{"compound": "CeCoSi3", "space_group": "I4mm", "method": "DFT (r2SCAN)", "largest atomic moment [μB]": 0.65, "magnetisation [T]": 0.00, "size of the spin polarisation at Fermi level [%]": 0.0, "lead of parallel spins over the best other order [meV per magnetic atom]": -9}
{"compound": "HgSnP2Se6", "space_group": "P-1", "method": "DFT (r2SCAN)", "electronic permittivity by r2SCAN": 7.75}